Computed values

DFT (PBEsol) predicts that Nb at the coincidence interface of Mo(110) with N-terminated wurtzite AlN(000-1) (one solute atom per 0.84 nm², matched at 6:5 surface cells, rotated by 19.5°, AlN strained by 1.4% and -0.6%) (remark: not checked against measurements; an idealized interface, with no sites tried inside the AlN) has a min E<sub>seg</sub> vs. substitutional solute in bulk Mo (E<sub>seg</sub> < 0: segregation favored) of -0.42 eV.

DFT (PBEsol) predicts that Al located at the Σ5 (001) twist grain boundary of bcc Mo (solute concentration at the boundary of 1 atom/0.99 nm²) (remark: the same calculation in r2SCAN missed its lab check) has a min E<sub>seg</sub> vs. substitutional solute in bulk Mo (E<sub>seg</sub> < 0: segregation favored) of -0.21 eV.

DFT (r2SCAN) gives W at the Mo/TaN coincidence phase boundary, (110) plane of Mo against the N-terminated (0001) plane of WC-type TaN (interfacial solute density of one atom per 1.05 nm², 15:14 surface cells in coincidence at 0.4°, TaN side strained by 1.4% and -0.7%) (remark: not checked against measurements; an idealized interface, with no sites tried inside the TaN) a min E<sub>seg</sub> vs. substitutional solute in bulk Mo (E<sub>seg</sub> < 0: segregation favored) of 0.00 eV.

DFT (r2SCAN) gives manganese at the coincidence-lattice interface of molybdenum (110) with the oxygen-terminated (0001) face of α-quartz SiO<sub>2</sub> (on the most loosely packed Mo site, 1.19 nm²/solute, 17:6 matched surface cells, rotated 4.7°, SiO<sub>2</sub> strained by -0.9%/-4.3%) (remark: not checked against measurements; an idealized interface, with no sites tried inside the SiO2; the partner has distorted) a segregation energy ΔE<sub>seg</sub> from a bulk Mo substitutional site (negative if bound) of 0.06 eV.